DFT-PBEsol run on Ba2O6TiZr in P4/mmm, tetragonal finished: lattice constant a = 4.096 Å, lattice constant c = 8.121 Å, density = 6.214 g/cm³, mean distance to the nearest neighbour = 2.169 Å